Calculated properties

## freestanding (001)-oriented brookite (Pbca) TiO2 film 6 cation layers thick, indexed on a 9.2 × 5.4 × 5.1 Å cell, at +2% biaxial strain, bare
r2SCAN+rVV10 results
remark: not checked against measurements
in-plane stress σ along the 5.55 Å cell vector (bulk reference at the same strain, + tensile, − compressive): 6.16 GPa
normal stress in the film plane at 90° to the 5.55 Å cell edge for bulk material under identical strain (compression negative): 5.79 GPa
magnitude of σxy in the identically strained bulk (x along the 5.55 Å cell edge, y in-plane): 0.01 GPa
surface excess stress parallel to the cell edge of length 5.55 Å (positive values indicate tension): -1.37 N/m
diagonal component of the surface stress tensor perpendicular to the 5.55 Å lattice vector (tension taken as positive): -1.79 N/m
surface shear stress magnitude along the 5.55 Å cell vector: 0.02 N/m